Computed values

ordered Mg0.5Zn0.5Se (I-42d) / GGA-PBEsol / total (electronic + ionic) dielectric constant 8.6
MgV2O6 (C2/m) / GGA-PBEsol / static refractive index n(0) averaged over directions 2.024